{"compound": "Cu(111) (clean surface)", "system": "reaction C6H5S* + H2O → PhSH + OH* at a full inhibitor layer of benzenethiol (bound by PhSH → C6H5S* + ½ H2; 5.4 per nm²), 1.48 nm² slab cell, gas phase at 10 Pa", "method": "transition-state theory on optB88-vdW//r2SCAN+rVV10", "remark": "r2SCAN+rVV10 missed its lab check on layers' densities and losses", "log10 of the back-reaction rate constant in s⁻¹ at 250 °C": 10.9, "log10 of the reaction probability per surface collision at 250 °C": -9.2}
{"compound": "clean TiN (100) facet", "system": "reaction Ru(EtCp)(NC4H4) → C11H12NRu* + H* (by C-H scission, on the surface's metal atoms; Ru(EtCp)(NC4H4) = (ethylcyclopentadienyl)(pyrrolyl)ruthenium) at a full inhibitor layer of butanethiol (bound by BuSH → C4H9S* + ½ H2; 5.6 per nm²), less one molecule per cell,, 1.78 nm² slab cell, gas phase at 10 Pa", "method": "transition-state theory on optB88-vdW//r2SCAN+rVV10", "remark": "not checked against measurements; from a constrained structure, not a true saddle; the reference layer relaxed to a lower form; with estimated vibrations", "Arrhenius Ea of the reaction from the adsorbed state at 250 °C [eV]": 4.40, "log10[k(250 °C)/s⁻¹] for the adsorbed precursor state reacting": -29.2, "log10 of the reaction probability per surface collision at 250 °C": -41.3}
{"compound": "bare amorphous HfO2", "system": "reaction [C6H5N]H* + Hf(NMe2)4 → [C6H5N]Hf(NMe2)3* + HNMe2 (Hf(NMe2)4 = tetrakis(dimethylamido)hafnium) at a full inhibitor layer of aniline (bound by aniline → C6H6N* + H*; 1.7 per nm²), less one molecule per cell,, 1.19 nm² cell, gas at 10 Pa", "method": "transition-state theory on rev-vdW-DF2//r2SCAN+rVV10", "remark": "not checked against measurements; one patch of a glass that a learned potential made; the reference layer relaxed to a lower form; with estimated vibrations", "log10[k(250 °C)/s⁻¹] for the adsorbed precursor state reacting": 2.0}
{"compound": "W(110) (clean surface)", "system": "H2O adsorbed on a full inhibitor layer of octylphosphonic acid (bound by OctPO3H2 → PC8H18O3* + ½ H2; 5.4 per nm²), 1.48 nm² periodic slab model", "method": "transition-state theory on r2SCAN+rVV10", "remark": "this method missed its lab check on layers' densities and losses", "Arrhenius Ea for molecular desorption at 250 °C [eV]": 0.55, "log10 of the pre-exponential for desorption of the adsorbed molecule without reaction, in s⁻¹, at 250 °C": 17.7, "common logarithm of k_des in s⁻¹ for the molecularly adsorbed species leaving intact at 150 °C": 11.1, "common logarithm of k_des in s⁻¹ for the molecularly adsorbed species leaving intact at 250 °C": 12.4}
{"compound": "a-SiO2 (4.1 OH/nm²)", "system": "reaction O-H* + SiH2I2 → O-SiH2I* + HI at a full inhibitor layer of (dimethylamino)trimethylsilane (bound by SiMe3(NMe2) + H* → SiC3H9* + C2H7N; 2.8 per nm²), less one molecule per cell,, 1.45 nm² slab cell, gas phase at 10 Pa", "method": "transition-state theory on HSE06-D3(BJ)//r2SCAN+rVV10", "remark": "not checked against measurements; from a constrained structure, not a true saddle; one patch of a glass that a learned potential made; the slab has a lower form; with estimated vibrations", "Arrhenius Ea of the reaction from the adsorbed state at 400 °C [eV]": 0.90, "log10[k(400 °C)/s⁻¹] for the adsorbed precursor state reacting": 5.3, "log10 of the back-reaction rate constant in s⁻¹ at 400 °C": 5.4, "log10 of the reaction probability per surface collision at 400 °C": -7.4}
{"compound": "Ru(0001) (clean surface)", "system": "reaction C2F3O2* + H2O → CF3COOH + OH* at a full inhibitor layer of CF3COOH (bound by CF3COOH → C2O2F3* + ½ H2; 6.3 per nm²), 1.57 nm² periodic slab model", "method": "r2SCAN+rVV10", "remark": "this method missed its lab check on layers' densities and losses", "activation barrier relative to the adsorbed state [eV]": 1.24, "ETS relative to the separated reactants [eV]": -0.10, "reaction energy from the separated reactants to the adsorbed products [eV]": -0.25, "ΔEr for non-interacting reactants going to non-interacting products [eV]": 0.00, "desorption energy E_des of the gas-phase product [eV]": 0.25}